Relaxed structures from a DFT study of an In vacancy near the interface of Al2O3 on In-terminated InP(001)

They can include metastable forms and reference structures, such as a clean host or a free molecule. Learned potentials proposed many of the starting structures, and made any amorphous part.

A periodic cell (Al58H2In55O98P48, net moment 1 μB), relaxed in HSE06:
261
Lattice="11.8136 0 0 0 11.8136 0 0.3338 0.4991 31.6408" pbc="T T T"
In 0.379 0.118 0.028
O 7.558 10.616 0.003
In 6.433 5.591 0.06
In 8.991 3.031 0.235
In 2.691 3.225 0.223
In 11.575 6.197 0.187
In 5.977 0.066 0.34
In 8.822 9.133 0.648
In 2.884 9.143 0.975
P 4.472 4.662 1.559
P 7.375 1.718 1.694
P 10.294 4.623 1.743
P 7.299 7.419 1.743
P 10.506 10.694 1.744
P 1.465 1.653 1.806
P 1.376 7.409 1.835
P 4.516 10.664 2.027
In 5.873 3.219 3.147
In 8.928 0.239 3.167
In 11.805 3.155 3.202
In 3.065 6.059 3.199
In 8.83 6.079 3.25
In 11.778 9.094 3.231
In 5.959 8.974 3.288
In 2.921 0.307 3.374
P 10.328 1.721 4.722
P 4.489 1.754 4.741
P 1.531 4.612 4.67
P 7.355 4.617 4.726
P 4.42 7.579 4.748
P 10.337 7.574 4.702
P 7.464 10.535 4.663
P 1.477 10.529 4.75
In 5.969 0.203 6.133
In 11.87 6.115 6.131
In 11.806 0.227 6.177
In 2.983 3.191 6.207
In 8.867 3.178 6.192
In 5.929 6.125 6.202
In 2.966 9.081 6.209
In 8.901 9.078 6.182
P 10.379 4.662 7.638
P 4.478 10.567 7.64
P 1.497 1.697 7.657
P 7.412 1.679 7.66
P 4.45 4.669 7.692
P 1.492 7.593 7.664
P 7.409 7.621 7.669
P 10.355 10.559 7.68
In 2.989 0.22 9.105
In 8.876 0.219 9.149
In 5.961 3.19 9.111
In 11.849 3.192 9.123
In 2.976 6.148 9.148
In 8.922 6.152 9.111
In 5.942 9.113 9.138
In 11.837 9.076 9.131
P 4.474 1.713 10.569
P 10.37 1.712 10.605
P 1.493 4.683 10.626
P 7.444 4.672 10.586
P 4.463 7.629 10.621
P 10.377 7.609 10.628
P 1.514 10.56 10.591
P 7.4 10.577 10.653
In 3.018 3.195 12.013
In 11.824 0.2 12.055
In 5.936 0.3 12.089
In 8.94 3.232 12.072
In 6.001 6.183 12.053
In 11.846 6.151 12.135
In 2.96 9.081 12.083
In 8.89 9.078 12.098
P 1.483 1.788 13.478
P 4.479 4.687 13.513
P 4.463 10.59 13.535
P 7.476 1.746 13.567
P 10.379 4.677 13.629
P 1.498 7.64 13.626
P 7.458 7.589 13.603
P 10.363 10.553 13.553
In 2.652 11.816 14.748
In 6.284 3.55 14.832
In 3.049 6.166 15.029
In 6.074 9.224 15.019
In 11.844 3.168 15.092
In 11.693 9.009 15.109
In 8.936 12.035 15.091
In 8.943 6.152 15.17
P 4.554 7.673 16.435
P 1.732 4.526 16.457
P 1.299 10.672 16.469
P 7.236 10.877 16.474
P 10.453 1.673 16.563
P 7.454 4.669 16.717
P 10.425 7.498 16.762
In 3.096 2.663 17.608
In 2.878 9.087 17.604
In 8.713 9.222 17.629
P 4.332 0.402 18.034
In 6.223 6.534 17.981
In 0.233 0.492 18.239
In 9.112 3.14 18.195
In 0.494 5.959 18.194
O 1.392 7.793 18.405
O 7.182 8.19 18.631
H 10.086 4.53 18.671
O 1.422 2.106 18.784
O 4.375 3.288 19.144
O 8.326 1.651 19.209
O 2.403 10.042 19.391
O 8.501 10.242 19.49
O 4.021 0.568 19.635
O 3.444 6.035 19.675
O 0.703 4.715 19.901
Al 1.064 8.687 19.89
Al 4.601 4.806 19.974
O 6.087 5.801 19.959
Al 6.963 9.339 20.001
O 11.222 9.351 20.031
O 5.324 9.916 20.103
O 11.475 11.812 20.13
Al 1.095 3.008 20.246
Al 3.771 10.604 20.394
Al 10 10.72 20.386
Al 4.383 2.279 20.734
O 11.856 7.175 20.795
Al 8.03 1.461 20.901
O 6.26 2.159 21.03
O 11.381 2.545 20.992
O 2.576 2.97 21.233
Al 3.14 6.833 21.159
O 2.306 8.336 21.175
O 9.55 0.49 21.435
Al 0.469 5.625 21.39
O 7.171 8.214 21.43
Al 6.206 6.706 21.537
O 4.76 4.001 21.561
Al 10.863 8.457 21.617
O 8.525 3.135 21.718
Al 11.326 0.864 21.84
O 9.501 9.713 21.8
Al 10.246 3.332 22.137
Al 6.71 3.655 22.077
O 2.136 5.675 22.126
O 3.059 10.671 22.058
O 7.317 11.94 22.074
O 4.278 1.127 22.197
O 4.565 6.926 22.183
O 10.927 4.974 22.357
O 1.2 0.958 22.541
O 6.93 5.423 22.533
Al 3.041 4.107 22.602
Al 5.961 1.039 22.707
O 9.787 7.441 22.677
O 0.29 9.152 22.721
Al 2.098 9.267 22.691
Al 8.376 8.61 22.765
Al 2.827 0.405 22.94
Al 8.928 11.468 23.021
O 10.945 2.337 23.429
O 10.82 11.546 23.37
O 6.454 2.643 23.501
Al 10.251 6.059 23.644
O 1.567 3.765 23.765
O 4.13 4.787 23.849
O 2.843 8.112 23.84
Al 0.991 2.079 23.955
Al 3.782 6.586 23.96
O 8.435 9.987 23.979
O 8.753 1.109 24.146
O 7.533 7.68 24.098
Al 11.749 10.273 24.071
Al 7.326 5.952 24.203
O 1.739 10.331 24.333
O 8.966 5.155 24.426
O 6.078 0.416 24.504
O 2.782 1.329 24.47
O 11.708 6.39 24.602
Al 7.247 1.73 24.756
Al 1.144 5.109 24.897
O 5.192 6.796 24.996
Al 10.246 1.571 25.051
Al 2.369 8.982 25.309
O 12.036 1.435 25.408
Al 5 4.761 25.408
O 6.776 4.782 25.4
O 2.6 5.913 25.423
Al 8.115 8.928 25.386
O 10.954 9.538 25.457
O 6.293 9.563 25.684
O 9.411 7.546 25.803
Al 8.481 4.075 25.893
Al 11.35 7.77 25.92
Al 3.627 1.528 26.021
O 10.147 3.263 25.957
Al 5.97 11.269 25.981
O 4.527 3.115 26.115
Al 5.361 8.145 26.145
O 7.726 2.465 26.241
O 1.229 8.301 26.431
O 3.701 8.793 26.421
O 0.977 4.3 26.476
O 9.685 12.228 26.473
O 4.491 11.922 26.675
Al 10.246 10.487 26.925
Al 0.688 0.992 27.011
O 8.588 9.657 26.992
Al 2.602 5.112 27.147
O 4.498 5.416 27.112
Al 11.344 3.569 27.235
O 11.119 6.5 27.204
O 2.323 1.523 27.266
Al 9.364 6.565 27.258
O 12.032 11.181 27.252
O 8.666 4.975 27.444
O 6.572 7.509 27.363
O 6.832 12.054 27.356
Al 8.359 1.195 27.545
Al 2.595 8.127 27.808
Al 4.784 3.721 27.879
O 11.452 1.982 28.056
O 1.971 6.445 28.147
O 3.037 3.844 28.378
Al 5.569 6.346 28.356
Al 7.809 8.728 28.363
O 10.874 9.349 28.411
Al 5.304 0.483 28.46
O 4.818 2.155 28.586
O 6.2 4.613 28.641
Al 0.316 6.092 28.551
O 4.214 7.68 28.581
O 8.688 2.593 28.732
O 8.936 7.35 28.726
O 11.632 4.413 28.818
Al 0.378 10.4 28.797
Al 3 1.991 28.901
Al 7.92 4.166 28.915
O 1.984 9.568 28.875
O 6.429 9.696 29.019
O 9.032 11.993 28.999
O 3.632 11.995 29.258
Al 10.412 1.253 29.373
Al 10.161 8.299 29.711
Al 5.25 8.583 29.69
O 11.588 7.067 29.825
O 8.705 9.439 29.879
Al 7.756 10.983 29.854
O 11.638 11.741 29.878
O 6.335 12.152 29.937
O 6.075 7.039 30.03
Al 3.015 10.562 29.951
O 1.69 2.158 30.125
Al 0.484 3.452 30.168
O 8.102 4.725 30.64
O 10.823 2.464 30.734
O 4.181 9.464 30.72
H 4.242 2.963 30.871
O 1.219 4.685 31.211
O 2.075 10.89 31.39
O 10.468 8.301 31.49

A periodic cell (Al58H2In55O98P48, charge -1), relaxed in HSE06:
261
Lattice="11.8136 0 0 0 11.8136 0 0.3338 0.4991 31.6408" pbc="T T T"
In 0.395 0.129 0.042
O 7.545 10.612 0.021
In 6.431 5.617 0.066
In 8.986 3.046 0.228
In 2.7 3.251 0.243
In 11.571 6.215 0.193
In 5.975 0.077 0.36
In 8.827 9.149 0.669
In 2.884 9.148 0.979
P 4.467 4.697 1.561
P 7.367 1.744 1.689
P 10.282 4.643 1.737
P 7.288 7.444 1.744
P 10.501 10.727 1.746
P 1.461 1.678 1.813
P 1.363 7.429 1.838
P 4.5 10.682 2.028
In 5.864 3.245 3.147
In 8.919 0.273 3.169
In 11.793 3.182 3.202
In 3.052 6.085 3.206
In 8.819 6.103 3.247
In 11.77 9.125 3.231
In 5.945 9.001 3.292
In 2.913 0.33 3.38
P 4.479 1.782 4.731
P 10.31 1.761 4.718
P 1.515 4.641 4.662
P 7.339 4.651 4.715
P 4.399 7.613 4.745
P 10.314 7.614 4.686
P 1.461 10.562 4.745
P 7.439 10.578 4.65
In 5.952 0.241 6.144
In 11.85 6.157 6.115
In 11.794 0.268 6.172
In 2.969 3.215 6.197
In 8.849 3.222 6.193
In 5.91 6.156 6.196
In 2.942 9.116 6.213
In 8.874 9.123 6.167
P 1.476 1.741 7.645
P 10.358 4.721 7.617
P 1.454 7.634 7.649
P 7.38 7.671 7.641
P 4.442 10.612 7.633
P 10.322 10.611 7.648
P 7.389 1.733 7.652
P 4.43 4.694 7.667
In 2.955 0.264 9.116
In 8.881 0.296 9.138
In 5.938 3.237 9.124
In 11.834 3.256 9.108
In 2.938 6.162 9.114
In 8.901 6.221 9.091
In 5.896 9.141 9.127
In 11.781 9.123 9.11
P 4.431 1.772 10.56
P 10.356 1.812 10.588
P 1.458 4.739 10.623
P 7.437 4.751 10.554
P 4.412 7.629 10.567
P 10.34 7.666 10.632
P 1.422 10.619 10.561
P 7.387 10.627 10.574
In 5.947 0.341 12.027
In 2.977 3.255 12.043
In 5.953 6.205 12.04
In 2.823 9.038 11.979
In 11.81 0.324 12.071
In 8.963 3.372 12.073
In 8.843 9.166 12.075
In 11.806 6.2 12.156
P 4.358 10.561 13.251
P 7.426 1.913 13.433
P 1.49 1.82 13.519
P 4.514 4.689 13.494
P 10.245 10.728 13.519
P 7.376 7.692 13.555
P 10.377 4.77 13.714
P 1.417 7.699 13.656
In 5.796 9.247 14.834
In 3.005 12.027 14.768
In 8.821 0.49 14.996
In 2.997 6.111 14.959
In 6.019 3.303 15.06
In 11.614 9.235 15.054
In 11.894 3.236 15.189
In 8.866 6.32 15.17
P 5.076 1.053 16.16
P 6.732 11.246 16.184
P 1.401 10.806 16.343
P 2.131 4.204 16.4
P 4.487 7.66 16.398
P 10.388 1.745 16.613
P 7.458 4.703 16.652
P 10.112 7.992 16.672
In 2.778 9.082 17.523
In 8.35 9.579 17.536
In 6.265 6.552 17.916
In 3.562 1.698 18.108
In 0.23 0.452 18.169
In 9.011 3.174 18.289
In 1.685 5.62 18.363
O 1.435 7.657 18.372
O 7.023 8.326 18.561
O 1.557 1.963 18.776
H 9.859 4.481 19.038
O 8.227 1.597 19.198
O 4.476 3.167 19.208
O 2.386 10.002 19.336
O 8.413 10.307 19.49
O 3.391 5.878 19.69
Al 1.055 8.579 19.848
O 3.899 0.638 19.872
O 0.81 4.567 19.94
O 6.033 5.827 19.921
Al 4.665 4.686 19.987
O 11.234 9.278 20.017
Al 6.882 9.358 20.034
O 5.275 9.955 20.137
O 11.46 11.746 20.065
Al 1.186 2.856 20.265
Al 9.995 10.649 20.344
Al 3.73 10.719 20.328
Al 4.397 2.133 20.85
O 11.908 7.111 20.829
Al 8.019 1.388 20.903
O 11.436 2.449 20.998
O 6.272 2.078 21.13
O 2.328 8.274 21.127
Al 3.143 6.773 21.191
O 2.629 2.899 21.297
O 9.561 0.439 21.412
Al 0.479 5.537 21.369
O 7.162 8.183 21.41
Al 6.216 6.666 21.522
O 4.807 3.968 21.602
Al 10.884 8.39 21.598
O 8.545 3.067 21.722
O 9.501 9.635 21.744
Al 11.359 0.758 21.782
O 3.028 10.647 22.029
Al 10.274 3.25 22.119
Al 6.74 3.597 22.117
O 2.153 5.616 22.141
O 7.347 11.881 22.127
O 4.577 6.866 22.173
O 10.938 4.904 22.334
O 4.31 1.104 22.407
O 6.961 5.39 22.519
O 1.205 0.913 22.553
Al 3.069 4.054 22.634
Al 2.115 9.227 22.633
O 9.794 7.386 22.665
Al 8.392 8.57 22.741
O 0.308 9.095 22.717
Al 6.005 0.993 22.783
Al 8.958 11.444 23.023
Al 2.822 12.144 22.997
O 10.847 11.486 23.305
O 10.954 2.34 23.474
O 6.514 2.622 23.567
Al 10.271 5.997 23.612
O 1.586 3.726 23.791
O 2.853 8.083 23.81
O 4.144 4.759 23.877
Al 0.983 2.042 23.96
Al 3.78 6.554 23.976
O 8.482 9.946 23.96
Al 11.773 10.237 24.046
O 7.538 7.66 24.087
O 8.802 1.067 24.177
Al 7.349 5.93 24.19
O 1.76 10.319 24.31
O 8.981 5.135 24.431
O 2.738 1.278 24.529
O 11.706 6.349 24.597
O 6.146 12.199 24.566
Al 7.306 1.696 24.8
Al 1.15 5.078 24.9
O 5.191 6.788 24.999
Al 10.258 1.599 25.091
Al 2.38 8.962 25.275
O 12.031 1.42 25.432
Al 5.02 4.74 25.424
O 6.793 4.785 25.412
O 2.596 5.905 25.422
Al 8.133 8.912 25.372
O 10.972 9.531 25.45
O 6.313 9.553 25.691
O 9.416 7.544 25.805
Al 8.491 4.08 25.91
Al 11.354 7.751 25.899
Al 3.625 1.511 26.043
O 10.161 3.277 25.991
Al 5.998 11.254 26.033
O 4.534 3.1 26.139
Al 5.37 8.138 26.137
O 7.758 2.463 26.27
O 1.238 8.288 26.405
O 3.707 8.79 26.398
O 9.697 0.423 26.519
O 0.99 4.295 26.494
O 4.511 11.917 26.709
Al 10.263 10.483 26.918
Al 0.698 0.988 27.029
O 8.599 9.661 26.981
O 4.5 5.411 27.114
Al 2.605 5.111 27.153
O 11.125 6.502 27.207
O 2.33 1.519 27.298
Al 11.36 3.572 27.261
Al 9.369 6.574 27.265
O 12.046 11.176 27.259
O 6.576 7.507 27.363
O 6.85 12.056 27.402
O 8.665 4.989 27.456
Al 8.372 1.208 27.591
Al 2.599 8.132 27.788
Al 4.783 3.72 27.896
O 11.467 1.984 28.079
O 1.975 6.452 28.147
O 3.039 3.85 28.396
Al 5.569 6.351 28.355
Al 7.81 8.742 28.355
O 10.876 9.357 28.417
Al 5.306 0.488 28.486
O 4.822 2.161 28.618
Al 0.321 6.104 28.558
O 4.216 7.688 28.567
O 6.196 4.621 28.651
O 8.936 7.364 28.728
O 8.678 2.617 28.761
O 11.641 4.424 28.836
Al 0.386 10.398 28.803
Al 3.004 1.995 28.926
Al 7.916 4.188 28.926
O 1.991 9.567 28.868
O 6.423 9.704 29.01
O 9.038 12.02 29.052
O 3.634 12 29.282
Al 10.44 1.247 29.4
Al 10.155 8.314 29.715
Al 5.247 8.589 29.683
O 11.585 7.08 29.829
O 8.698 9.453 29.873
Al 7.754 10.994 29.872
O 11.658 11.739 29.888
O 6.067 7.046 30.029
Al 3.014 10.56 29.954
O 6.33 12.153 29.962
O 1.693 2.166 30.145
Al 0.493 3.465 30.188
O 8.101 4.756 30.646
O 10.834 2.472 30.749
O 4.178 9.46 30.722
H 4.239 2.972 30.889
O 1.227 4.704 31.221
O 2.068 10.885 31.39
O 10.465 8.322 31.491

A periodic cell (Al58H2In55O98P48, charge +3), relaxed in HSE06:
261
Lattice="11.8136 0 0 0 11.8136 0 0.3338 0.4991 31.6408" pbc="T T T"
In 6.464 5.652 0.035
In 0.502 0.079 0.09
O 7.9 10.792 0.101
In 8.995 3.015 0.192
In 2.755 3.277 0.232
In 11.497 6.279 0.199
In 6.091 11.798 0.433
In 8.933 9.189 0.921
In 2.937 9.066 1.016
P 4.516 4.711 1.555
P 7.411 1.734 1.718
P 10.291 4.623 1.714
P 1.534 1.685 1.817
P 7.318 7.453 1.776
P 1.356 7.394 1.863
P 10.637 10.748 1.877
P 4.555 10.618 2.047
In 5.894 3.244 3.143
In 8.967 0.282 3.215
In 11.827 3.174 3.185
In 3.065 6.049 3.211
In 8.848 6.074 3.259
In 0.044 9.091 3.326
In 2.975 0.318 3.374
In 5.977 8.966 3.361
P 4.519 1.778 4.745
P 10.361 1.769 4.749
P 1.532 4.618 4.683
P 7.365 4.634 4.734
P 10.347 7.575 4.722
P 7.49 10.554 4.688
P 4.412 7.573 4.777
P 1.542 10.563 4.789
In 5.991 0.231 6.138
In 11.876 6.123 6.146
In 11.838 0.255 6.178
In 2.987 3.195 6.202
In 8.872 3.21 6.201
In 5.936 6.127 6.21
In 2.995 9.101 6.242
In 8.914 9.081 6.195
P 1.503 1.727 7.682
P 7.411 1.718 7.674
P 4.446 4.676 7.694
P 10.372 4.686 7.662
P 1.492 7.619 7.675
P 7.41 7.626 7.686
P 4.489 10.612 7.658
P 10.367 10.589 7.668
In 3.001 0.263 9.116
In 8.904 0.264 9.118
In 5.925 3.193 9.118
In 11.826 3.207 9.126
In 2.98 6.166 9.124
In 8.904 6.151 9.13
In 5.946 9.14 9.113
In 11.83 9.106 9.112
P 4.457 1.743 10.642
P 10.358 1.734 10.641
P 7.422 4.645 10.618
P 1.48 4.714 10.604
P 4.457 7.668 10.599
P 10.354 7.653 10.624
P 1.475 10.628 10.586
P 7.399 10.636 10.609
In 2.952 3.242 12.028
In 5.967 6.186 11.997
In 2.921 9.129 11.991
In 8.901 9.193 12.027
In 6.009 0.347 12.086
In 11.821 0.252 12.096
In 8.853 3.155 12.119
In 11.84 6.185 12.072
P 10.312 4.72 13.53
P 4.44 4.754 13.475
P 7.485 7.658 13.523
P 4.43 10.649 13.47
P 1.468 1.81 13.564
P 1.451 7.74 13.568
P 10.325 10.605 13.595
P 7.469 1.666 13.75
In 5.67 8.886 14.682
In 5.976 3.38 14.914
In 2.953 6.222 14.898
In 2.841 11.978 14.89
In 11.614 3.138 14.992
In 9.024 6.279 15.061
In 11.676 9.062 15.094
In 8.873 11.853 15.304
P 4.432 1.814 16.291
P 1.248 4.885 16.268
P 7.414 4.886 16.428
P 1.261 10.814 16.434
P 4.432 7.656 16.485
P 10.309 1.703 16.698
P 10.283 7.696 16.794
In 2.632 3.194 17.291
In 8.569 9.724 17.371
In 2.752 9.171 17.52
In 6.401 6.717 17.839
In 8.65 3.231 17.877
O 6.806 2.031 18.195
P 5.319 2.235 18.215
In 0.252 6.172 18.196
In 0.281 0.56 18.261
O 4.901 3.764 18.373
O 1.431 7.813 18.428
O 7.131 8.534 18.367
O 1.53 2.203 18.752
O 4.514 1.531 19.313
H 9.101 3.796 19.433
O 2.376 10.06 19.399
O 8.47 10.43 19.424
O 3.438 5.836 19.668
O 0.623 4.748 19.849
Al 4.85 4.892 19.779
O 6.169 6.055 19.831
Al 1.07 8.717 19.882
Al 6.978 9.383 19.948
O 11.223 9.359 20.024
O 11.502 11.824 20.127
Al 1.173 3.076 20.234
O 5.28 9.79 20.155
Al 10.018 10.719 20.346
Al 3.643 9.878 20.611
O 11.946 7.222 20.77
Al 4.534 2.213 20.974
O 11.509 2.545 21.03
O 6.444 1.924 21.099
Al 3.157 6.69 21.119
O 2.521 8.351 21.123
O 2.725 3.032 21.232
O 5.146 3.896 21.18
O 7.233 8.216 21.339
O 9.575 0.492 21.388
Al 8.068 1.355 21.447
Al 0.403 5.634 21.36
Al 6.258 6.717 21.517
Al 10.869 8.463 21.601
O 8.607 3.056 21.812
O 9.489 9.717 21.757
Al 11.394 0.839 21.854
Al 6.788 3.594 22.086
O 2.063 5.647 22.115
O 4.58 6.832 22.131
O 4.323 0.987 22.243
Al 10.347 3.305 22.179
O 3.099 10.522 22.182
O 7.367 11.716 22.254
O 10.912 4.978 22.366
O 1.275 0.907 22.537
O 6.943 5.373 22.482
O 9.818 7.418 22.626
Al 2.8 4.078 22.705
Al 8.389 8.55 22.732
O 0.325 9.076 22.705
Al 2.099 9.159 22.794
Al 5.969 0.801 22.861
Al 2.851 12.094 22.997
Al 9.037 11.291 23.086
O 10.89 11.427 23.281
O 10.98 2.22 23.42
O 6.492 2.489 23.476
O 4.137 4.625 23.703
Al 10.192 6.059 23.69
O 1.456 3.685 23.803
Al 3.787 6.457 23.943
O 2.838 7.974 23.858
Al 1.011 1.952 24.009
O 7.525 7.599 24.006
O 8.532 9.852 23.996
O 8.802 1.019 24.105
Al 11.768 10.18 24.107
Al 7.224 5.89 24.203
O 8.914 5.109 24.412
O 1.745 10.194 24.385
O 2.795 1.211 24.511
O 11.675 6.339 24.63
O 6.114 12.114 24.603
Al 7.291 1.621 24.791
O 5.241 6.656 24.898
Al 1.077 5.056 24.96
Al 10.236 1.539 25.118
O 6.732 4.628 25.331
O 2.623 5.761 25.347
O 12.025 1.309 25.422
Al 4.96 4.571 25.375
Al 2.369 8.832 25.361
Al 8.105 8.815 25.37
O 10.949 9.467 25.474
O 6.292 9.429 25.602
O 9.384 7.462 25.76
Al 8.466 4.035 25.892
O 10.171 3.235 25.957
Al 11.314 7.701 25.963
Al 3.669 1.349 26.087
O 4.541 2.946 26.09
Al 5.365 8.014 26.098
Al 6.031 11.111 26.093
O 7.788 2.399 26.217
O 3.702 8.59 26.436
O 0.975 4.208 26.499
O 1.203 8.187 26.461
O 9.667 12.18 26.469
O 4.519 11.734 26.716
O 8.537 9.608 26.941
Al 10.204 10.438 26.948
Al 0.707 0.89 27.033
O 4.469 5.265 27.046
Al 2.594 4.975 27.189
O 11.044 6.443 27.238
O 2.348 1.371 27.297
Al 11.338 3.51 27.281
Al 9.279 6.545 27.275
O 6.534 7.333 27.269
O 12.013 11.093 27.273
O 8.598 4.948 27.43
O 6.893 11.992 27.402
Al 8.382 1.194 27.596
Al 4.794 3.57 27.88
Al 2.569 7.975 27.852
O 11.473 1.907 28.046
O 1.892 6.311 28.135
Al 5.53 6.24 28.334
Al 7.622 8.759 28.309
O 3.057 3.697 28.375
O 10.78 9.344 28.44
Al 5.36 12.086 28.545
O 4.857 1.984 28.566
Al 12.049 6.039 28.604
O 4.12 7.434 28.632
O 6.05 9.586 28.626
O 8.537 2.588 28.736
O 6.133 4.536 28.659
O 8.816 7.383 28.693
Al 0.375 10.29 28.812
Al 3.039 1.848 28.944
Al 7.857 4.159 28.931
O 11.619 4.342 28.851
O 1.972 9.446 28.89
O 9.195 12.03 29.015
O 3.666 11.875 29.325
Al 10.625 1.149 29.445
Al 5.151 8.48 29.615
Al 9.988 8.323 29.705
O 11.458 7.045 29.836
O 8.445 9.463 29.784
O 11.757 11.638 29.925
O 6.13 7.031 29.956
Al 3.007 10.444 29.987
Al 8.025 11.135 29.998
O 6.43 11.959 30.02
O 1.697 2.068 30.127
Al 0.54 3.415 30.209
O 8.103 4.748 30.631
O 10.872 2.418 30.743
O 4.156 9.323 30.738
H 4.237 2.969 30.834
O 1.27 4.67 31.198
O 10.369 8.402 31.446
O 2.108 10.8 31.441
